Calculated properties

When In3CrF6 (space group R-3) is calculated with HSE06, the computed energy band gap is 2.13 eV.
When MnAsO4 (space group P21/c) is calculated with HSE06, the computed energy band gap is 3.11 eV.
When Tm (P63/mmc) is measured, the band gap is 0 eV (a metal, no gap). When hcp Tm (space group P63/mmc) is calculated with r2SCAN+rVV10 (remark: 4f levels left out), the computed energy band gap is 0.00 eV.
When orthorhombic AgK2P (space group Cmcm) is calculated with HSE06, the computed energy band gap is 1.82 eV.